VNb2Ta3C6 [P3m1], substitutional Sc impurity at the Ta site (site 2 of 3), 1 of 12 replaced | hybrid DFT (HSE06) (remark: doubtful: the cells may differ in a second way, such as a distortion that only some of them made, so their differences needn't come from the stated change) | substitution energy E_sub -0.87 eV